First-principles data

4H-barium manganite | r2SCAN+U | density ρ 6.26 g cm⁻³ | energy relative to competing phases 10 meV atom⁻¹ [lab value: BaMnO3 (β, hexagonal, P63/mmc): density = 6.07 g/cm³ (pycnometry)]
PdCaF₄ (I4/mcm) | PBE0 | calculated bandgap energy 4.3 eV
ZrHf₃N₄ (P6₃/mmc) | PBEsol | bulk modulus 278 GPa
(10-10) Mo₃BaSe₃ surface (P6₃/m) | RPBE | non-dissociative CO₂ adsorption energy with the RPBE functional -0.93 eV
InV₂N (P6₃/mmc) | r2SCAN | calculated bandgap energy 0.0 eV
ZnLuRbS₃ (Cmcm) | r2SCAN+rVV10 | ionisation energy of a hydrogen-like donor 142.77 meV | orbit radius of a donor electron in the hydrogenic model 5.5 Å | static dielectric constant for point-charge screening 9.7
SnZnCu₂SeS₃ (P1) | r2SCAN | shear modulus 31 GPa | Young modulus 81 GPa
Ti₂CSb (P6₃/mmc), He at an interstitial site (Heᵢ) | r2SCAN | interstitial helium binding energy -3.55 eV | effective volume of one added helium atom 9.4 Å3 | M_tot(host cell + one He atom) − M_tot(host cell) 0.00 μB
Ba2MgAsP (C2/m) | HSE06 | calculated lowest direct bandgap 1.30 eV | calculated band gap with SOC 1.30 eV
AgCr5S8 (P21/m) | r2SCAN | average volume per atom 18 Å³ per atom
TlMgBa₃ (Pmc2₁) | r2SCAN+rVV10 | density ρ 4.67 g cm⁻³ | energy relative to competing phases 65 meV atom⁻¹ | energy of cohesion 2.39 eV/atom | DOS(EF) 0.84 per eV per atom
TiLu₂O₅ (Cmcm) | HSE06 | net spin moment 0.0 Bohr magnetons per atom